An isolated sheet of 1T-hafnium disulfide (1L) was studied in DFT (LDA), where its electron effective mass m* equals 0.40 m0. Within vdW-DF, lead replacing tin (Pb_Sn) in Co1 Mn1 Sn2 (Fm3̄m) (25% Pb-doped) (remark: not the ground state) is found to have an electronic density of states near the Fermi level (within about 0.4 eV) of 1.001 states/eV per atom, a spin polarization near E_F of -49.44 %, a total spin magnetic moment of the cell of 6.944 Bohr magnetons and a maximum atom-resolved spin moment of 3.166 Bohr magnetons. B3 aluminum antimonide was studied in PET-OMAD-S (machine-learned potential), where its formation energy from the elements equals -0.12 eV atom⁻¹. When it is measured, the formation enthalpy is -12.034 kcal/mol (298 K). Within PBE+D3(BJ), bismuth replacing tellurium (Bi_Te) in Hf2 Se5 Te1 Zr1 (P3m1) (1 out of 4) is found to have a lattice parameter along the a axis of 3.722 angstrom, a c lattice constant of 18.62 angstrom, an average bond length at the dopant site (3 nearest neighbors) of 3.072 angstrom and a relative variation of the volume per atom of -0.333 %. Within DFT (PBE), a (1 0 1)-oriented surface of Co1 Ni1 Si4 (P4/mmm) (6.2 Å slab) is found to have a WF of 5.02 eV. Bi2 Ge2 S1 Se1 Te3 (Cm) was studied in SevenNet-0 (machine-learned potential), where its formation energy from the elements equals -0.20 eV atom⁻¹. Within MACE-MPA-0 (machine-learned potential), an isolated sheet of Cr1 I1 P1 (R3m) (1L) (remark: doubtful: it includes the strain energy of another functional's geometry) is found to have a formation energy from the elements of 0.04 eV atom⁻¹. Ge5 N8 Si1 (I4̄) was studied in PW91, where its calculated maximum gap around the Fermi energy equals 2.513 eV and its calculated energy gap between occupied and unoccupied states equals 2.513 eV. A (101̄0)-oriented surface of 4H-zinc sulfide (P6₃mc) (10.0 Å slab) was studied in PBEsol+D3, where its VBM depth below vacuum equals 5.94 eV. In experiments on ZnS (phase not stated), the ionisation energy is 7.5 eV. Within rev-vdW-DF2, a (112̄0)-oriented surface of Nb₂CP MAX phase (6.5 Å slab) (remark: doubtful: it includes the strain energy of another functional's geometry) is found to have a surface energy of 2.79 J m-2. Within r²SCAN+rVV10, In1 N2 Sc1 (R3̄m) is found to have a calculated maximum gap around the Fermi energy of 1.433 eV and a calculated energy gap between occupied and unoccupied states of 1.433 eV. Within DFT (PBEsol), a (1 0 0)-oriented surface of lutetium nickel borocarbide (LuNi₂B₂C) (I4/mmm) (5.1 Å slab) is found to have a WF of 4.33 eV. Within PBE0@PBE, a (112̄0)-oriented surface of C2 Hf1 Si1 (R3m) (6.6 Å slab) is found to have a calculated energy band gap of 2.27 eV. Within DFT (LDA), K3 Li1 Nb4 O12 (R3m) is found to have a m_h* (harmonic average over directions) of 1.554 m0. Within DFT (PBEsol), a (0 0 1)-oriented surface of nickel(II) sulfide (NiS) (Fm3̄m) (18.6 Å slab) is found to have an average nearest-neighbor distance ⟨d_NN⟩ of 2.199 angstrom, a distance between the top and bottom atomic planes of the slab of 17.87 angstrom and a minimum nearest-neighbour distance of 2.139 angstrom. Within DFT (PBEsol), a (112̄0)-oriented surface of Ca1 O2 Zn1 (R3̄m) (4.8 Å slab) is found to have a VBM depth below vacuum of 3.97 eV. Within DFT (PBEsol), Mg1 O6 Si2 Zn1 (Cm) is found to have a mean bond length at the Mg site for 6-fold coordination of 2.085 angstrom and a mean bond length at the Zn site for 6-fold coordination of 2.106 angstrom. An isolated sheet of Bi1 Sb1 Sn1 Te4 (R3m) (2L) was studied in hybrid DFT (HSE06) (remark: doubtful), where its EA equals 4.27 eV. Within PET-OMAD-S (machine-learned potential), Al1 As1 Ga1 Sb1 (R3m) is found to have a minimum optical phonon frequency ω_min at the Γ point (imaginary modes negative) of 52.70 cm-1. Ge1 O4 Si1 (I4₁md) was studied in DFT (PBEsol), where its V/N equals 8.6 A^3/atom. A (112̄0)-oriented surface of L11 PtPd (R3̄m) (6.9 Å slab) was studied in revPBE, where its WF equals 4.73 eV. C7 Nb4 P1 Ta4 (Imm2) was studied in rev-vdW-DF2 (remark: doubtful: it includes the strain energy of another functional's geometry), where its formation energy from the elements equals -0.27 eV atom⁻¹. Within r²SCAN+D3(BJ), a neutral missing oxygen atom (v_O) (site 2 of 2) in lead metastannate (PbSnO₃) (Cmcm) (supercell size: 30 atoms, reference: pure elements) is found to have a defect formation energy of 4.29 eV. N6 Nb1 Ta4 V1 (P6̄) was studied in DFT (r2SCAN), where its V/N equals 11.1 A^3/atom.